Calculated properties

Pd5Au2Ag (Pbam), neutral Ag-on-Au antisite, 32-atom cell by DFT-PBEsol -> N(E) within ~0.4 eV of E_F 1.088 states/eV per atom
CdSnSiO5 (C2/c), In substituting for Si, 1 in 4 by hybrid DFT (HSE06) -> calculated largest gap near E_F 2.003 eV, calculated energy of the lowest unoccupied state relative to the highest occupied state 1.246 eV, net spin magnetisation per cell 1 μ_B, maximum local spin moment 0.408 μ_B
rhombohedral RbEuS2 (rubidium europium sulfide) (R-3m), P substituting for S, 1 in 14 by DFT-PBEsol -> N(E) within ~0.4 eV of E_F 1.378 states/eV per atom, spin polarization near the Fermi level 93.57 %, net spin magnetisation per cell 41 μ_B, maximum local spin moment 6.365 μ_B
orthorhombic Cu2GeSe3, Si substituting for Se (next to 2 Cu and 2 Ge), 1 in 15 by DFT (r2SCAN) -> energy of substitution 1.22 eV
monoclinic Sn2Ge3STe4 (Cm) by optB86b-vdW -> median optical transition energy 1.689 eV
(100)-oriented monoclinic CaPSe3 surface (P21/c), 11.3 Å film by DFT (r2SCAN) -> calculated minimum direct band gap 2.390 eV
BaPtGaSn2 (I4mm), Sb substituting for Sn, 10% Sb by DFT (r2SCAN) -> N(E) within ~0.4 eV of E_F 0.317 states/eV per atom
double perovskite Sr2AlTaO6 (Fm-3m), Rh substituting for Ta, 1 in 4 by DFT-PBEsol -> net spin magnetisation per cell 2 μ_B, maximum local spin moment 0.889 μ_B
Pt6Ni2Al (C2/m), (100) surface, 8.1 Å film by EAM (force field) -> surface energy 2.48 J m⁻²
orthorhombic Ba3Sr4O7 (barium strontium oxide) (Immm), Se substituting for O (site 4 of 4), 1 in 14 by DFT-PBEsol -> calculated largest gap near E_F 2.244 eV, calculated energy of the lowest unoccupied state relative to the highest occupied state 2.244 eV
monoclinic intermetallic MgCu8In3 (Cm) by hybrid DFT (HSE06) -> N(E) within ~0.4 eV of E_F 0.296 states/eV per atom
CsCl-type LaAg (Pm-3m), (110) surface, 8.0 Å film by MS0 -> N(E) within ~0.2 eV of E_F 0.914 states/eV per atom